ZnSiN2 [I-42d] by GGA-PBE → magnetic moment 0.00 μB/atom
MnFePt2 [P4/mmm] by r²SCAN → volume 14.3 Å³/atom
In2SnBr6 [R3] by r2SCAN+rVV10 → volume 32.4 Å³/atom
ScCr2O3Cl3 [P21/m] by r2SCAN+rVV10 → density 3.36 g/cm³, energy above competing phases 31 meV/atom, cohesive energy 5.17 eV/atom
Sr6ThO8 [Cmmm] by HSE → computed band gap 4.98 eV
Ca2HfO4 [Pbam] by r2SCAN+U → formation energy -3.61 eV/atom
AlB2-type vanadium diboride, compare: elements by BEEF-vdW → formation energy in BEEF-vdW -0.739 eV per atom, spread of the formation energy over BEEF-vdW's ensemble 0.108 eV per atom [measured: formation enthalpy -203.9 kJ/mol (hexagonal)]
Tl2LaLuO4 [P2/m] by HSE → computed least direct gap 2.17 eV
PdAsS [P213] by r²SCAN → density 6.59 g/cm³, energy above competing phases -50 meV/atom, cohesive energy 3.72 eV/atom, states at Fermi level 0.48 per eV per atom
CrMn [Pm-3m] by r²SCAN → density 6.30 g/cm³, energy above competing phases 23 meV/atom, cohesive energy 3.34 eV/atom, states at Fermi level 0.67 per eV per atom
K2MnPdF6 [P21/c] by HSE → volume 15.1 Å³/atom
Na2MnReO6 [P-1] by r²SCAN → density 5.99 g/cm³, energy above competing phases 79 meV/atom, cohesive energy 4.94 eV/atom, states at Fermi level 0.09 per eV per atom